ThZn₄ (space group No. 139), magnesium at the zinc position (Mg_Zn) (4-fold site), 1 of 20 replaced; N12 (remark: doubtful: it includes the strain energy of another functional's geometry); substitution energy E_sub 0.5 eV
ScInGaN₃ (space group No. 9), cadmium at the scandium position (Cd_Sc), 1 of 6 replaced; DFT-HSE06; substitution energy E_sub 6.4 eV
V₂AlC MAX phase, chromium at the vanadium position (Cr_V), 1 of 16 replaced; DFT-PBEsol; substitution energy E_sub 0.7 eV
Ag2HgSiSSe3 (space group Cm), Te substituting for S, 1 in 4; DFT-HSE06; substitution energy E_sub 0.6 eV
chalcopyrite ZnSiP2 (space group I-42d), Bi substituting for Si, 1 in 8; DFT-HSE06 (remark: doubtful: it includes the strain energy of another functional's geometry); substitution energy E_sub 2.8 eV
L12 Pt₃In, tantalum at the indium position (Ta_In), 1 of 8 replaced; PET-OMat-S (machine-learned potential); substitution energy E_sub -2.2 eV
Fe₅Si (space group No. 164), aluminum at the silicon position (Al_Si), 1 of 6 replaced; GAM (remark: doubtful: it includes the strain energy of another functional's geometry); substitution energy E_sub 1.5 eV
Y₂RhSi₃ (space group No. 194), lutetium at the yttrium position (Lu_Y) (next to 12 Si), 1 of 8 replaced; DFT (LDA) (remark: doubtful: it includes the strain energy of another functional's geometry); substitution energy E_sub 0.3 eV
Ti2AlN (space group P63/mmc), Sb substituting for Ti, 1 in 16; r²SCAN+D3(BJ); substitution energy E_sub 4.8 eV
Ti₂TeSe₆, vanadium at the tellurium position in a sheet, 1 of 5 replaced; DFT-PBEsol; substitution energy E_sub -1.7 eV
NbS (space group No. 156), zinc at the niobium position (Zn_Nb), 1 of 18 replaced; r²SCAN+SOC (remark: doubtful: it includes the strain energy of another functional's geometry); substitution energy E_sub 1.8 eV
cubic double perovskite Sr₂AlNbO₆, arsenic at the niobium position (As_Nb), 1 of 4 replaced; PET-OMat-S (machine-learned potential); substitution energy E_sub 5.3 eV
IrN₂ (space group No. 14), phosphorus at the nitrogen position (P_N) (site 1 of 2), 1 of 32 replaced; r²SCAN+D3(BJ) (remark: doubtful: the cell isn't fully relaxed); substitution energy E_sub -0.4 eV
CsBeBr3 (space group R3m), Se substituting for Br, 1 in 27; SOGGA11 (remark: doubtful: it includes the strain energy of another functional's geometry); substitution energy E_sub 2.7 eV
Nb5Te4 (space group I4/m), Se substituting for Te, 1 in 12; SevenNet-l3i5 (machine-learned potential); substitution energy E_sub -0.6 eV
Ni₂B (space group No. 140), hafnium at the nickel position (Hf_Ni), 1 of 16 replaced; PET-OMat-S (machine-learned potential); substitution energy E_sub -0.1 eV
BaCuBi (space group P-6m2), Ag substituting for Cu, 1 in 8; mBEEF (remark: doubtful: it includes the strain energy of another functional's geometry); substitution energy E_sub -0.3 eV
MgCu₄Bi (space group No. 216), arsenic at the bismuth position (As_Bi), 1 of 4 replaced; DFT-r2SCAN; substitution energy E_sub -0.2 eV
VPt₇Ge₂ (space group No. 139), titanium at the vanadium position (Ti_V), 1 of 5 replaced; r²SCAN+rVV10 (remark: doubtful: it includes the strain energy of another functional's geometry); substitution energy E_sub -1.7 eV
ordered Mg₀.₁₂₅Cd₀.₇₅Zn₀.₁₂₅Se (space group No. 111), sulfur at the selenium position (S_Se) (next to 3 Cd and 1 Mg), 1 of 16 replaced; DFT (LDA) (remark: doubtful: it includes the strain energy of another functional's geometry); substitution energy E_sub -0.3 eV
GaAl₂N₂P (space group No. 156), lead at the aluminum position (Pb_Al) (site 3 of 4), 1 of 16 replaced; MS0 (remark: doubtful: it includes the strain energy of another functional's geometry); substitution energy E_sub 3.9 eV
Nb2W2Se5Te3 (space group P1), P substituting for Te (site 3 of 3), 1 in 6; SCAN+rVV10 (remark: doubtful: it includes the strain energy of another functional's geometry); substitution energy E_sub 0.5 eV
marcasite-type RuN₂, cadmium at the ruthenium position (Cd_Ru), 1 of 8 replaced; DFT-PBEsol; substitution energy E_sub 1.7 eV
Sr₆TiO₈ (space group No. 225), potassium at the strontium position (K_Sr), 1 of 12 replaced; DFT-r2SCAN; substitution energy E_sub 4.5 eV
Cr₃Ni₅ (space group No. 65), copper at the nickel position (Cu_Ni) (site 1 of 3), 1 of 20 replaced; PET-OMat-S (machine-learned potential); substitution energy E_sub 0.3 eV
Nb₃Al₂C (space group No. 213), phosphorus at the carbon position (P_C), 1 of 4 replaced; DFT-HSE06 (remark: doubtful: it includes the strain energy of another functional's geometry); substitution energy E_sub 0.2 eV
Sn₂GeSeTe₂ (space group No. 156), bismuth at the selenium position (Bi_Se) (next to 6 Sn), 1 of 6 replaced; DFT-r2SCAN; substitution energy E_sub 1.4 eV
Zr₂V₃Ir (space group No. 166), molybdenum at the vanadium position (Mo_V), 1 of 12 replaced; DFT-HSE06; substitution energy E_sub 0.3 eV
Fe₃Al₂Si₃ (space group No. 2), palladium at the iron position (Pd_Fe) (8-fold site), 1 of 12 replaced; MACE-MPA-0 (machine-learned potential); substitution energy E_sub 0.3 eV
NiS₂, iridium at the nickel position (Ir_Ni) in a sheet, 1 of 8 replaced; DFT-PBEsol; substitution energy E_sub 1.2 eV
OsSi2 (space group Cmce), Mn substituting for Os (site 2 of 2), 1 in 8; DFT-HSE06 (remark: doubtful: it includes the strain energy of another functional's geometry); substitution energy E_sub 2.2 eV
ordered In₀.₃₇₅Ga₀.₆₂₅Sb (space group No. 115), cadmium at the indium position (Cd_In) (site 2 of 2), 1 of 6 replaced; TM (remark: doubtful: it includes the strain energy of another functional's geometry); substitution energy E_sub 0.4 eV